First-principles data

compound & space group & theory & result \\
\hline
Pt$_5$Cu$_4$Zn & P4/mmm & r²SCAN & ε$_1$ at 633 nm -9.3; imaginary permittivity ε″ at 633 nm 15 \\
C$_5$H$_4$O$_2$N$_2$ & P2$_1$ & r2SCAN+rVV10 shifted to the HSE06 gap & threshold energy for direct absorption of 1 per micrometer 4.41 eV; calculated E$_{onset}$ − E$_g$ 0.10 eV; threshold energy for direct absorption of 10 per micrometer 5.18 eV; direct optical absorption coefficient α at λ = 589 nm 0.00 per μm; ideal PCE at 0.5 μm absorber thickness (direct transitions only) 0.0 % \\
Hf$_8$Al & I4/mmm & r²SCAN & 5d-projected electron count per Hf site in the occupied bands 3.0; centroid of the occupied Hf 5d PDOS (E$_F$ = 0) -1.61 eV; 3p-projected electron count per Al site in the occupied bands 2.5; centroid of the occupied Al 3p PDOS (E$_F$ = 0) -2.39 eV \\
Y$_4$CuAg$_2$Zn & R$\bar{3}$m & r²SCAN & E$_f$ -0.3 eV/atom \\
V$_{12}$Ni & R$\bar{3}$m & r²SCAN & local magnetic moment on Ni 0.28 Bohr magnetons \\
LaYAu2 & P4/mmm & r²SCAN & 5d-projected electron count per Au site in the occupied bands 9.6; centroid of the occupied Au 5d PDOS (E$_F$ = 0) -4.92 eV \\
OsF7 & P-1 & HSE & largest magnitude of the magnetisation integrated over one Os-centred atomic sphere 0.45 Bohr magnetons \\
PbLaO$_2$(NO$_3$) & Cm & r2SCAN+rVV10 & mean atoms-in-molecules (AIM) charge on Pb 1.34 e; mean atoms-in-molecules (AIM) charge on La 2.17 e; mean atoms-in-molecules (AIM) charge on N 0.90 e; mean atoms-in-molecules (AIM) charge on O -0.88 e \\